First-principles data

wurtzite GaN (P6₃mc), K at the Ga position, charge q = 0, electron spin 1, symmetry ≈ Cs by r²SCAN on HSE06 geometries → N↑ − N↓ summed over all Ga atoms -0.04 electrons, N↑ − N↓ summed over all K atoms 0.08 electrons, N↑ − N↓ summed over all N atoms 1.97 electrons
beta-Ga₂O₃, Hg at the Ga position, net charge 0, electron spin 1/2, host Ga site with 6 bonds to O averaging 2.00 Å, symmetry close to C1 by r²SCAN on HSE06 geometries → N↑ − N↓ summed over all Ga atoms 0.00 electrons, N↑ − N↓ summed over all Hg atoms 0.25 electrons, N↑ − N↓ summed over all O atoms 0.75 electrons